Calculated properties

| compound | symmetry | functional | plasma frequency [eV] | rms Fermi velocity [×10⁵ m/s] | resistivity times mean free path [×10⁻¹⁶ Ω m²] | lowest plasma frequency [eV] | highest plasma frequency [eV] | resistivity times mean free path along best axis [×10⁻¹⁶ Ω m²] |
|---|---|---|---|---|---|---|---|---|
| V3MoGa2C2 | P3m1, no. 156 | r2SCAN | 3.84 | 3.66 | 13.3 | 1.82 | 4.52 | 9.93 |